Calculated properties

the reaction RuF4* → RuF3* + F* on Al/Ru-terminated RuAl(110) by rev-vdW-DF2 => length of the breaking Ru-F bond in the transition state 2.43 Å, transition-state imaginary-mode wavenumber with immobile slab atoms, sign dropped 83 cm⁻¹, total net Bader charge of the adsorbed species in the TS geometry -2.19 e, ZPE correction to the forward barrier -0.01 eV